First-principles data

DFT (PBEsol) predicts that fluorine substituting for oxygen in bixbyite indium sesquioxide in Ia-3 (in the q = +1 charge state) has a 4th shortest F–In interatomic distance of 2.43 angstrom and a spring constant along the line from fluorine to the 4th closest indium atom of 0.4 eV/Å².

r²SCAN+rVV10 gives a single Nb atom adsorbed on unsupported monolayer h-BN with an O-substituted B vacancy (3 rim sites occupied by O) (in its most strongly bound position) a vertical distance from the sheet midplane of 1.09 angstrom, a Bader charge of Nb of 1.28 e, a Hirshfeld spin population of Nb, N↑ − N↓ of 0.75 μB, a N↑ − N↓ of 1 μB, a r_min(Nb–O) of 1.83 angstrom and a r_min(Nb–B) of 2.18 angstrom.

r2SCAN meta-GGA predicts that tin at an interstitial site in diamond-cubic germanium (most stable configuration on the diffusion path) (remark: a rival form or path lies close; this method missed its lab check) has a minimum principal component of the elastic dipole tensor, charge state +2, Fermi level at the valence band maximum (positive for expansion) of 15.1 eV, a middle of the three eigenvalues of the elastic dipole P, charge state q = +2, Fermi level pinned at the VBM, P > 0 for expansion of 16.1 eV and a P1 in the +2 charge state for EF = Ev (elastic dipole principal values ordered P1 ≥ P2 ≥ P3, positive for dilatation of the crystal) of 16.4 eV.

binary-encounter-Bethe (BEB) theory on Hartree-Fock orbitals with an ωB97M-V threshold gives gaseous SiF(NH3) (name: amminefluorosilicon) (remark: not checked against measurements) an electron-impact TICS at 8 eV of 0.755 Å², an electron-impact TICS at 10 eV of 1.42 Å², an electron-impact TICS at 12 eV of 2.15 Å², an electron-impact TICS at 15 eV of 3.05 Å², an electron-impact TICS at 20 eV of 4.29 Å² and an electron-impact TICS at 30 eV of 6.30 Å².

HSE06+rVV10 on r²SCAN+rVV10 geometries gives one Na atom on a free-standing trigonal-prismatic (1H) MoTe2 monolayer lacking one Te atom in the upper face and the Te atom directly beneath it (remark: not checked against measurements) an activation energy for penetration of the sheet from the site where it lands of 1.29 eV.

optB88-vdW//rev-vdW-DF2 predicts that H2* on Ru(0001) at an EtCp precoverage of 1.3 nm⁻² (supercell area of 1.59 nm²) (remark: the same calculation in rev-vdW-DF2 missed its lab check on clean surfaces; an adsorbed state may be short-lived; it may split as it lands; the clean surface's cell may differ in width) has a shift in adsorption energy vs. the clean surface (positive if weaker) of 0.03 eV.

HSE06 on r²SCAN+rVV10 geometries predicts that N substituting for O at the 180° domain wall on (110) in ferroelectric orthorhombic (Pca2_1) HfO2 (with the tetragonal pattern reversed and the polar layers in register, charge -1, defect at (0.25, 0.75, 0.25) of the non-polar parent's cell, 3-fold O site, one defect per 73 Å² of wall, wall moving with oxygen crossing the cation plane) (remark: not checked against measurements; depends on the cell's width) has a total barrier to moving the same area of domain wall with no defect present of 0.308 eV.

HSE06 at r²SCAN's lattice gives oxygen at an interstitial site paired with a substitutional sulfur dopant in diamond cubic silicon (defect charge 0, Cs point symmetry) a mean bond length d_O–Si from the defect O to its 2 nearest Si atoms (64-atom host supercell, 1×1×1 k-mesh) of 1.669 angstrom and a mean bond length d_S–Si from the defect S to its 2 nearest Si atoms (64-atom host supercell, 1×1×1 k-mesh) of 2.214 angstrom.

HSE06 hybrid DFT gives Al adsorbed on free-standing monolayer 1T-ZrS2 (remark: such sites, shapes and spins missed their lab check) a height of aluminum above the surface atomic plane of the 2D layer (charge state +1) of 1.67 angstrom and an Al Bader charge, charge state +1 of 1.02 e.

DFT (PBEsol) gives IL-type (ilmenite) SrGeO3 (under stress-free conditions) (remark: not checked against measurements; the ilmenite-type cell's phonons weren't tested) a total energy with respect to the perovskite phase of 307.5 meV per formula unit.

transition-state theory on rev-vdW-DF2//r²SCAN+rVV10 (no better than guessing on published processes) predicts that the initial uptake of MoO2Cl2 after the inhibitor (dimethylamino)trimethylsilane (100 Pa; a full layer wherever it stays) on bare Mo(110) compared with AlN(0001) terminated on its top Al atoms by NH2 (three sites in four) and NH3 (one site in four) (P_prec = 10 Pa) (remark: this method missed its lab check on sticking probabilities; first steps on ideal surfaces, not a film's selectivity; the limits are for a further step that takes 1 s or no time; this approach missed its lab check on selectivity; uptake on AlN is rough; uptake on Mo(110) may be too high) has a lower limit of the common logarithm of the Mo(110)-to-AlN uptake-rate ratio at 250 °C of 3.9, a lower limit of the common logarithm of the Mo(110)-to-AlN uptake-rate ratio at 400 °C of 4.4, a lower limit of the common logarithm of the Mo(110)-to-AlN uptake-rate ratio at 550 °C of 4.6, an upper limit of log10(R_Mo(110)/R_AlN) for uptake at 250 °C of 7.1, an upper limit of log10(R_Mo(110)/R_AlN) for uptake at 400 °C of 6.8 and an upper limit of log10(R_Mo(110)/R_AlN) for uptake at 550 °C of 6.6.

HSE06 on r²SCAN+rVV10 geometries predicts that layered hexagonal (held flat) GaN with Y on 16.7% of the cation sites (clamped to the wurtzite phase's (0001) plane at +1% biaxial strain, one quasi-random Ga40Y8N48 cell) (remark: this method missed its lab check) has a calculated band gap (counting any defect levels) of 2.72 eV.